[PBE] CrNbC2 [P-6m2], (11-20) facet, film thickness 7.3 Å (remark: doubtful): γ_surf = 2.63 J/m²
[PBEsol] SrNiO2 [Cmcm], (001) surface, 5.6 Å film: γ_surf = 1.12 J/m²